Calculated properties

Compound	Space group	Method	Result	observed
tetragonal CrZn$_2$Ga	P4/mmm	r²SCAN	volume 14 Å³ per atom	-
monoclinic Rb$_3$Nd$_2$TbTe$_6$	C2/m	r²SCAN+rVV10	nearest neighbours (Tb–Te) 3.12 Å; nearest neighbours (Nd–Te) 3.18 Å; nearest neighbours (Rb–Te) 3.61 Å	-
tetragonal LiCoAlF$_6$	P4$_2$nm	r²SCAN+U	mean Bader charge (Li) 0.92 e; mean Bader charge (Co) 1.57 e; mean Bader charge (Al) 2.64 e; mean Bader charge (F) -0.86 e	-
monoclinic RbMgSn	C2/m	r²SCAN	electron density of states mass 1.2 m_e; effective density of conduction states at 300 K 3.5e+19 per cm³; distance to the next conduction band 1.66 eV; hole mass 0.60 m_e; hole density of states mass 1.5 m_e; effective density of valence states at 300 K 4.5e+19 per cm³	-
monoclinic RbNaMnI$_4$	P2$_1$/m	r²SCAN+U+rVV10	energy above hull 34 meV/atom; density 3.98 g/cm³; formation energy with spin-orbit coupling -1.226 eV/atom	-
Sr3CaSe4	P4/mmm	HSE06	calculated band gap 3.0 eV	-
Y6IrSi2	P-62m	r²SCAN	absorption of a small sphere in water (400 to 700 nm) 16 μm²/μm³; absorption of a small sphere in water (700 to 1350 nm) 7.0 μm²/μm³	-
monoclinic BaCu$_3$Si$_2$	C2/m	r²SCAN	colour CIELAB (L*) 73; colour CIELAB (a*) 2; colour CIELAB (b*) 4; colour CIELAB (C*) 4	-
C5HN7	P21/c	r²SCAN+rVV10 shifted to the HSE06 gap	refractive index at 589 nm (at 5° from a) 1.61; refractive index at 589 nm (nearly perpendicular to the ab plane) 1.95; refractive index at 589 nm (along b) 2.21	-
orthorhombic Sr$_2$CoRhO$_5$	Cmc2$_1$	r²SCAN+U	elastic constant (C11) 252 GPa; elastic constant (C12) 54.6 GPa; elastic constant (C13) 69.5 GPa; elastic constant (C22) 79.3 GPa; elastic constant (C23) 61.5 GPa; elastic constant (C33) 127 GPa	-
monoclinic LaBS$_3$O$_{12}$	C2/c	r²SCAN	energy above hull 0.0 meV/atom; cohesive energy 5.13 eV/atom; density 3.17 g/cm³	-
Cs3La3PuO8	R-3m	r²SCAN+U	site moments (Pu) 3.58 μB	-
cubic Ba$_2$AmOsO$_6$	Fm-3m	HSE06	calculated band gap 1.1 eV	-
rhombohedral Na$_4$Pt$_3$O$_8$	R-3m	r²SCAN	mean Bader basin volume (Na) 8.6 Å³; mean Bader basin volume (Pt) 13.5 Å³; mean Bader basin volume (O) 14.2 Å³	-
monoclinic PdSBr$_3$	C2/c	r²SCAN+rVV10	volume 28 Å³ per atom	-
cubic Cs$_2$AgLuCl$_6$	Fm-3m	r²SCAN+rVV10	electron density of states mass 0.37 m_e; effective density of conduction states at 300 K 5.5e+18 per cm³; distance to the next conduction band 0.60 eV; hole mass 1.2 m_e; hole density of states mass 8.9 m_e; effective density of valence states at 300 K 6.7e+20 per cm³	-
ZrInBi2	P4/mmm	r²SCAN+rVV10	interband ε2 (3 eV) 15; interband ε2 (5 eV) 9.6	-
Cu15Ti2V3S20	P-42m	r²SCAN	magnetic moment 0.0 μB per atom	-
tetragonal Mg$_4$ZnSn$_3$	P4/mmm	r²SCAN	reflectance (450 nm) 82 %; reflectance (550 nm) 76 %; reflectance (633 nm) 79 %; reflectance (650 nm) 81 %	-
LiNbO3-type MnTiO$_3$	-	r²SCAN+U	bulk modulus 172 GPa	bulk modulus = 158 GPa (LiNbO3 structure (MnTiO3 II), isothermal)
orthorhombic Na$_2$CaZnBi$_2$	Pmc2$_1$	r²SCAN+rVV10	states at Fermi level with spin-orbit coupling 0.005 per eV per atom	-
monoclinic CoIr$_2$	C2/m	r²SCAN	bulk modulus 306 GPa	-
trigonal Hf$_3$ZrN$_2$	P-3m1	r²SCAN	unscreened plasma energy of free electrons 3.37 eV; lowest plasmon 16.57 eV; sunlight absorbed by an opaque piece 52 %; daylight through a 10 nm film 30 %; width of hyperbolic range 0.00 eV; mean interband ε2 from 800 to 2500 nm 19	-
trigonal Pb$_3$Zr$_2$TiO$_9$	P3m1	r²SCAN	mean Bader charge (Pb) 1.39 e; mean Bader charge (Zr) 2.65 e; mean Bader charge (Ti) 2.35 e; mean Bader charge (O) -1.31 e	-